{"formula": "surface step HI* + O* → OH* + I* on an Ru(0001) slab carrying 11.8 preadsorbed O atoms per nm²", "case": "1.02 nm² surface supercell", "xc": "rev-vdW-DF2", "remark": "not checked against measurements", "reaction energy with each species adsorbed separately [eV]": -1.17}
{"formula": "the reaction CH3NC(CH3)(O)NCH3* → Me-amd* + O* on Rh(111)", "case": "Me-amd: N,N'-dimethylacetamidinate", "xc": "rev-vdW-DF2", "remark": "not checked against measurements", "reaction energy with each species adsorbed separately [eV]": -0.98}
{"formula": "elementary step SiH₃OH* + * → SiH₂OH* + H* on Mo(111)", "xc": "optB88-vdW//rev-vdW-DF2", "remark": "not checked against measurements", "reaction energy with each species adsorbed separately [eV]": -1.36}
{"formula": "the reaction SiHCH3* → CH3* + SiH* on Si-terminated C54-TiSi2(111)", "xc": "r²SCAN+rVV10//rev-vdW-DF2", "remark": "not checked against measurements", "reaction energy with each species adsorbed separately [eV]": 0.38}
{"formula": "SiI₃N(C(CH₃)(NCH(CH₃)₂))(CH(CH₃)₂)* → SiI₂N(C(CH₃)(NCH(CH₃)₂))(CH(CH₃)₂)* + I* on the Ni-terminated δ-Ni₂Si(100) surface (axes b < a < c)", "xc": "r²SCAN+rVV10//rev-vdW-DF2", "remark": "not checked against measurements; a lower, chelated state may have been missed", "reaction energy with each species adsorbed separately [eV]": -2.14}
{"formula": "the reaction Ru(C6H6)(chd)* → Ru(C6H6)* + chd* on Al-terminated RuAl(100)", "case": "chd: 1,3-cyclohexadiene", "xc": "optB88-vdW//rev-vdW-DF2", "remark": "this method puts whole depositions too far uphill", "reaction energy with each species adsorbed separately [eV]": -2.81}
{"formula": "GaN(112̄0) clean surface", "case": "reaction Mg (adatom) + Ga (top layer) → Mg (top layer) + Ga (adatom) (an adatom's exchange into the top layer), surface cell area 1.14 nm²", "xc": "HSE06-D3(BJ)//r²SCAN+rVV10", "remark": "not checked against measurements", "reaction energy ΔE [eV]": -0.74}
{"formula": "the reaction SiH3N(C(CH3)(NCH3))(CH3)* → Me-amd* + SiH3* on Si-terminated NiSi2(111)", "case": "Me-amd: N,N'-dimethylacetamidinate", "xc": "rev-vdW-DF2", "remark": "not checked against measurements", "reaction energy with each species adsorbed separately [eV]": -0.78}